Computed values

the reaction 1/2 [RuF5]2(g) + 5/4 SiH4(g) → Ru(s) + 5/4 SiF4(g) + 5/2 H2(g) / RPBE//rev-vdW-DF2 (remark: this method missed its lab check, putting depositions too far uphill) / ΔG_rxn (200 °C, each gas at 1 bar) -10.45 eV / ΔG_rxn (300 °C, each gas at 1 bar) -10.66 eV / ΔG_rxn (400 °C, each gas at 1 bar) -10.88 eV